| Formula | Space group | Functional | Remark | Result |
|---|---|---|---|---|
| Y₄BaS₆ | Cmcm, #63 | DFT (r2SCAN) | - | width of hyperbolic range 1.12 eV; mean interband ε2 from 800 to 2500 nm 4.9 |
| Co₃GdBa₄O₁₂ | Cm, #8 | r2SCAN+U | - | site moments (Gd) 6.76 μB |
| NaYBr4 | P2/m | hybrid DFT (HSE06) | - | calculated band gap 4.40 eV |
| CrSeS | P63mc | r2SCAN+rVV10 | - | shear modulus 23.5 GPa; Young's modulus 59.0 GPa; Poisson ratio 0.25; density 4.85 g/cm³; hydrostatic bulk modulus 31.2 GPa; universal anisotropy index 4.8 |
| Ca₆Sb₃O₂ | I4/mmm, #139 | r2SCAN+rVV10 | - | unscreened plasma energy of free electrons 2.28 eV; least unscreened plasma energy over polarisations 1.79 eV; lowest plasmon 1.26 eV; width of clear window above plasmon 0.00 eV; sunlight absorbed by an opaque piece 74 %; daylight through a 10 nm film 83 % |
| ordered PtSe₀.₂₅S₀.₇₅ | P-4m2, #115 | DFT (r2SCAN) | - | volume 19.4 Å³ per atom |
| Co₂Fe | Cmmm, #65 | DFT (r2SCAN) | - | states at the Fermi level per eV per atom of its element (Fe 3d) 0.49; states at the Fermi level per eV per atom of its element (Co 3d) 0.62 |
| MgCr6P4 | P-6m2 | DFT (r2SCAN) | - | states at the Fermi level 0.49 per eV per atom |
| VTi₈Ge₂ | C2/m, #12 | DFT (r2SCAN) | - | largest spin moment within a sphere 1.70 μB |
| AgBaNaGeS₄ | I-4, #82 | r2SCAN shifted to the HSE06 gap | - | refractive index at long wavelengths 2.22; electronic permittivity 4.94; refractive index at 589 nm 2.33; birefringence at long wavelengths 0.075; birefringence at 589 nm 0.089; onset of direct absorption at 1 per μm 3.34 eV |
| FeP₄O₁₂ | Pnma, #62 | r2SCAN+U | - | volume 12.7 Å³ per atom |
| SnMnMgLaO₆ | Pc, #7 | r2SCAN+U | - | formation energy -2.60 eV per atom |
| C₂H₁₄Mn₂N₂O₁₀P₂ | P1, #1 | r2SCAN+U+rVV10 shifted to the HSE06 gap | - | refractive index at 589 nm (perpendicular to the ab plane) 1.62; refractive index at 589 nm (at 35° from b) 1.62; refractive index at 589 nm (at 40° from a) 1.64 |
| Ga₃CuSc₃ | C2/m, #12 | DFT (r2SCAN) | - | volume 18.4 Å³ per atom |
| CuCrTiS4 | Pnma | r2SCAN shifted to the HSE06 gap | - | refractive index at long wavelengths 3.77; electronic permittivity 14.2; refractive index at 589 nm 3.59; birefringence at long wavelengths 0.253; birefringence at 589 nm 0.234; onset of direct absorption at 1 per μm 1.17 eV |
| Sm₂B₄O₉ | P-1, #2 | DFT (r2SCAN) | - | nearest neighbours (B–O) 1.36 Å; nearest neighbours (Sm–O) 2.31 Å |
| MgYErS₄ | Imma, #74 | hybrid DFT (HSE06) | 4f levels left out | calculated band gap 2.78 eV |
| NiCuZnGa | F-43m | DFT (r2SCAN) | - | interband ε2 (0.5 eV) 8.8; interband ε2 (0.75 eV) 3.4; interband ε2 (1 eV) 2.5; interband ε2 (1.25 eV) 1.7; interband ε2 (1.5 eV) 2.5; interband ε2 (2 eV) 5.4 |
| ordered Na₀.₅Li₀.₅GeCl₃ | R3, #146 | r2SCAN+rVV10 | - | electrons per atom (filled shells, Ge 4s) 1.9; band centre from the valence band top (filled shells, Ge 4s) -5.33 eV; electrons per atom (filled shells, Ge 4p) 1.6; electrons per atom (filled shells, Cl 3p) 5.5; band centre from the valence band top (filled shells, Cl 3p) -2.33 eV |
| C₄H₂O₄Pb | P2₁/c, #14 | r2SCAN with spin–orbit coupling | - | valence spin splitting 0.00 meV; valence spin splitting coefficient α 0.00 eV Å; conduction spin splitting 0.00 meV; conduction spin splitting coefficient α 0.00 eV Å |
| ZnNiGeO4 | P4122 | r2SCAN+U | - | electrons per atom (filled shells, Zn 3d) 9.9; band centre from the valence band top (filled shells, Zn 3d) -4.69 eV; electrons per atom (filled shells, Ni 3d) 8.2; band centre from the valence band top (filled shells, Ni 3d) -2.31 eV; electrons per atom (filled shells, Ge 4s) 0.6; band centre from the valence band top (filled shells, Ge 4s) -8.11 eV |
| KNa2FeO3 | Pnma | r2SCAN+U | - | bulk modulus 61 GPa |
| UNi₂K₂Se₄ | P-1, #2 | DFT (r2SCAN) | - | volume 24.6 Å³ per atom |
| MnSnS2 | R-3m | DFT (r2SCAN) | - | states at the Fermi level 0.45 per eV per atom |